Calculated properties

derived from AMSET without the carriers' screening of phonons (r2SCAN's bands fitted to HSE06's, with spin-orbit coupling), and from the phonons' Boltzmann equation (r2SCAN) gives wurtzite-stannite Cu2CdGeS4 (Pmn21) a maximum n-type thermoelectric figure of merit at 300 K using the computed κL of 0.0273.

derived from AMSET without the carriers' screening of phonons (r2SCAN's bands fitted to HSE06's, with spin-orbit coupling), and from the phonons' Boltzmann equation (r2SCAN+rVV10) gives kesterite ZnCu2GeS4 (I-4) a maximum n-type thermoelectric figure of merit at 300 K using the computed κL of 0.0182.

derived from AMSET without the carriers' screening of phonons (r2SCAN's bands fitted to HSE06's, with spin-orbit coupling), and from the phonons' Boltzmann equation (r2SCAN+rVV10) gives Mg4Te3Se (P-43m) (temperature: 300, bands: hse06, carriers: electrons, doping: 19) a maximum n-type thermoelectric figure of merit at 300 K using the computed κL of 0.006.

derived from AMSET without the carriers' screening of phonons (r2SCAN's bands fitted to HSE06's, with spin-orbit coupling), and from the phonons' Boltzmann equation (r2SCAN) predicts that Föppl-structure Li2O2 has a maximum n-type thermoelectric figure of merit at 300 K using the computed κL of 0.009.

derived from AMSET without the carriers' screening of phonons (r2SCAN's bands fitted to HSE06's, with spin-orbit coupling), and from the phonons' Boltzmann equation (r2SCAN+rVV10) predicts that Cd4Se3S (Pmn21) has a maximum n-type thermoelectric figure of merit at 300 K using the computed κL of 0.015.

derived from AMSET without the carriers' screening of phonons (r2SCAN's bands fitted to HSE06's, with spin-orbit coupling), and from the phonons' Boltzmann equation (r2SCAN) gives SrGeSe2 (Pmc21) a maximum n-type thermoelectric figure of merit at 300 K using the computed κL of 0.0488.

derived from AMSET without the carriers' screening of phonons (r2SCAN's bands fitted to HSE06's, with spin-orbit coupling), and from the phonons' Boltzmann equation (r2SCAN+rVV10) predicts that ScBiTeO6 (P-31c) has a maximum n-type thermoelectric figure of merit at 300 K using the computed κL of 0.0094.

derived from AMSET without the carriers' screening of phonons (r2SCAN's bands fitted to HSE06's, with spin-orbit coupling), and from the phonons' Boltzmann equation (r2SCAN) gives Cu2ZnGeTe2S2 (C2) a maximum n-type thermoelectric figure of merit at 300 K using the computed κL of 0.0614.

derived from AMSET without the carriers' screening of phonons (r2SCAN's bands fitted to HSE06's, with spin-orbit coupling), and from the phonons' Boltzmann equation (r2SCAN) predicts that Cd2Si2AsP3 (C2) has a maximum n-type thermoelectric figure of merit at 300 K using the computed κL of 0.0207.

derived from AMSET without the carriers' screening of phonons (r2SCAN's bands fitted to HSE06's, with spin-orbit coupling), and from the phonons' Boltzmann equation (r2SCAN+U) gives Sr4Cu2O7 (P21/c) a maximum n-type thermoelectric figure of merit at 300 K using the computed κL of 0.019.

derived from AMSET without the carriers' screening of phonons (r2SCAN's bands fitted to HSE06's, with spin-orbit coupling), and from the phonons' Boltzmann equation (r2SCAN+rVV10) predicts that ScBiS3 (R3c) has a maximum n-type thermoelectric figure of merit at 300 K using the computed κL of 0.0303.

derived from AMSET without the carriers' screening of phonons (r2SCAN's bands fitted to HSE06's, with spin-orbit coupling), and from the phonons' Boltzmann equation (r2SCAN+rVV10) predicts that arsenopyrite-type RuSbTe has a maximum n-type thermoelectric figure of merit at 300 K using the computed κL of 0.0358.

derived from AMSET without the carriers' screening of phonons (r2SCAN's bands fitted to HSE06's, with spin-orbit coupling), and from the phonons' Boltzmann equation (r2SCAN) gives RuSi2 (Cmce) a maximum n-type thermoelectric figure of merit at 300 K using the computed κL of 0.0227.

derived from AMSET without the carriers' screening of phonons (r2SCAN's bands fitted to HSE06's, with spin-orbit coupling), and from the phonons' Boltzmann equation (r2SCAN) gives chalcopyrite CuAlS2 (I-42d) a maximum n-type thermoelectric figure of merit at 300 K using the computed κL of 0.0377.

derived from AMSET without the carriers' screening of phonons (r2SCAN's bands fitted to HSE06's, with spin-orbit coupling), and from the phonons' Boltzmann equation (r2SCAN) predicts that Zn2TeS (Cm) has a maximum n-type thermoelectric figure of merit at 300 K using the computed κL of 0.0083.

derived from AMSET without the carriers' screening of phonons (r2SCAN's bands fitted to HSE06's, with spin-orbit coupling), and from the phonons' Boltzmann equation (r2SCAN+rVV10) predicts that ScBiO3 (C2/c) has a maximum n-type thermoelectric figure of merit at 300 K using the computed κL of 0.0153.

derived from AMSET without the carriers' screening of phonons (r2SCAN's bands fitted to HSE06's, with spin-orbit coupling), and from the phonons' Boltzmann equation (r2SCAN+rVV10) predicts that Zn2MgS3 (Cmc21) has a maximum n-type thermoelectric figure of merit at 300 K using the computed κL of 0.004.

derived from AMSET without the carriers' screening of phonons (r2SCAN's bands fitted to HSE06's, with spin-orbit coupling), and from the phonons' Boltzmann equation (r2SCAN+rVV10) predicts that CaB2C6 (Fmm2) has a maximum n-type thermoelectric figure of merit at 300 K using the computed κL of 0.0069.

derived from AMSET without the carriers' screening of phonons (r2SCAN's bands fitted to HSE06's, with spin-orbit coupling), and from the phonons' Boltzmann equation (r2SCAN+rVV10) gives BiSb3Te6 (R3m) a maximum n-type thermoelectric figure of merit at 300 K using the computed κL of 0.154.